| formula | space group | functional | lowest zone-center optical phonon frequency (negative if imaginary) [cm-1] |
|---|---|---|---|
| SSeSn₂ | P4/mmm, #123 | PBE | -87.12 |